Computed values

r2SCAN predicts that Sn$_{5}$Pb$_{4}$Si$_{3}$ [P3m1] has a N(E) within ~0.4 eV of E$_{F}$ of 0.191 states/eV per atom. BEEF-vdW gives TaNb$_{2}$Ag$_{6}$In$_{3}$ [Cmmm] a N(E) within ~0.4 eV of E$_{F}$ of 0.646 states/eV per atom. rev-vdW-DF2 predicts that Sn$_{2}$SiGe$_{2}$ [R3m] has a N(E) within ~0.4 eV of E$_{F}$ of 0.090 states/eV per atom and a mixing energy relative to Sn$_{2}$Si$_{3}$ and Sn$_{2}$Ge$_{3}$ in the R3m structure of 5.750 meV per atom. HSE06 gives Y4SnGe3 [Cm] a N(E) within ~0.4 eV of E$_{F}$ of 0.408 states/eV per atom, a highest Gamma-point phonon wavenumber of the calculated cell of 213.7 cm^-1 and a mixing energy relative to YSn and YGe in the Cmcm structure of 28.30 meV per atom. PBEsol predicts that TaMo5 [P-1] has a N(E) within ~0.4 eV of E$_{F}$ of 0.531 states/eV per atom and a highest Gamma-point phonon wavenumber of the calculated cell of 261.8 cm^-1. PBEsol gives TiC [I4/mmm] a N(E) within ~0.4 eV of E$_{F}$ of 0.161 states/eV per atom and a highest Gamma-point phonon wavenumber of the calculated cell of 599.3 cm^-1. HSE03 gives Fe3GaSi2 [P6/mmm] (+1.6% biaxial strain in the (0001) plane) a N(E) within ~0.4 eV of E$_{F}$ of 0.321 states/eV per atom, a max. atomic spin moment m$_{s}$ of 2.679 Bohr magnetons, an E(ε) − E(0) of 6.826 meV per atom and an average in-plane normal stress (+ tensile, − compressive) of 4.516 GPa. r2SCAN gives Ti3Nb3C4N2 [P4mm] a N(E) within ~0.4 eV of E$_{F}$ of 0.364 states/eV per atom. r2SCAN predicts that NiCuAg2 [C2/m] has a N(E) within ~0.4 eV of E$_{F}$ of 0.593 states/eV per atom, a spin polarisation in the vicinity of the Fermi level of -46.42 %, a highest Gamma-point phonon wavenumber of the calculated cell of 244.0 cm^-1, a max. atomic spin moment m$_{s}$ of 0.548 Bohr magnetons and a mixing energy relative to NiCu$_{3}$ and NiAg$_{3}$ in the R-3m structure of 106.4 meV per atom. rev-vdW-DF2 gives ZrWMo2Si8 [P4/mmm] a N(E) within ~0.4 eV of E$_{F}$ of 0.227 states/eV per atom. PBEsol predicts that HfTiNi$_{2}$W$_{2}$ [Imm2] has a N(E) within ~0.4 eV of E$_{F}$ of 1.188 states/eV per atom, a Voigt–Reuss–Hill shear modulus of 71.05 GPa, a Young's modulus (Voigt–Reuss–Hill average) of 191.2 GPa, a highest Gamma-point phonon wavenumber of the calculated cell of 310.4 cm^-1, a ν (Hill average) of 0.345 and an aggregate compressional wave velocity V$_{P}$ of 4.804 km s⁻¹. r2SCAN+SOC gives Ir$_{6}$Zn$_{3}$ZrAl$_{2}$ [Immm] ((100)-plane biaxial strain: +1.5%, cell clamped out of plane) a N(E) within ~0.4 eV of E$_{F}$ of 0.244 states/eV per atom. PBEsol gives Mn2AlIn [P4/mmm] a N(E) within ~0.4 eV of E$_{F}$ of 0.609 states/eV per atom, a spin polarisation in the vicinity of the Fermi level of -38.63 %, a highest Gamma-point phonon wavenumber of the calculated cell of 319.4 cm^-1, a max. atomic spin moment m$_{s}$ of 2.620 Bohr magnetons and a mixing energy relative to MnAl and MnIn in the P4/mmm structure of 59.02 meV per atom. PBEsol predicts that BaSrGa$_{2}$Si$_{2}$ [Pmm2] has a N(E) within ~0.4 eV of E$_{F}$ of 0.422 states/eV per atom, a highest Gamma-point phonon wavenumber of the calculated cell of 362.5 cm^-1 and a mixing energy relative to SrGaSi and BaGaSi in the P-6m2 structure of 6.830 meV per atom. r2SCAN predicts that Ga$_{2}$B$_{4}$As$_{3}$N$_{3}$ [P3m1] has a N(E) within ~0.4 eV of E$_{F}$ of 0.138 states/eV per atom. r2SCAN gives In$_{3}$NAsSb [Cm] a N(E) within ~0.4 eV of E$_{F}$ of 0.161 states/eV per atom. PBEsol predicts that V$_{2}$Pd$_{8}$NiRu [C2/m] (ε_[010] = +1.6%, uniaxial) has a N(E) within ~0.4 eV of E$_{F}$ of 1.090 states/eV per atom, an E(ε) − E(0) of 2.212 meV per atom and a uniaxial stress (tension positive) of 3.144 GPa. HISS gives TiNbSi$_{4}$C$_{6}$ [Pmm2] a N(E) within ~0.4 eV of E$_{F}$ of 0.132 states/eV per atom, a Voigt–Reuss–Hill shear modulus of 109.8 GPa, a Young's modulus (Voigt–Reuss–Hill average) of 283.4 GPa, a ν (Hill average) of 0.291, an aggregate compressional wave velocity V$_{P}$ of 9.632 km s⁻¹ and a polycrystalline shear wave velocity of 5.227 km s⁻¹. HSE12 predicts that Au5Ge [P-1] has a N(E) within ~0.4 eV of E$_{F}$ of 0.257 states/eV per atom. rev-vdW-DF2 gives Ba$_{2}$SrCa$_{7}$Cd$_{2}$ [I4mm] a N(E) within ~0.4 eV of E$_{F}$ of 1.207 states/eV per atom. PBEsol gives WCo [Pmma] a N(E) within ~0.4 eV of E$_{F}$ of 0.904 states/eV per atom and a highest Gamma-point phonon wavenumber of the calculated cell of 268.5 cm^-1. HSE06 gives Sr$_{2}$IrCd [Cm] a N(E) within ~0.4 eV of E$_{F}$ of 0.532 states/eV per atom. r2SCAN gives HfW$_{2}$C$_{2}$ [C2/m] a N(E) within ~0.4 eV of E$_{F}$ of 0.407 states/eV per atom. HSE06 predicts that IrRhPt10 [I4/mmm] (-1.5% biaxial strain in the (001) plane) has a N(E) within ~0.4 eV of E$_{F}$ of 1.081 states/eV per atom, an E(ε) − E(0) of 6.789 meV per atom and an average in-plane normal stress (+ tensile, − compressive) of -5.129 GPa.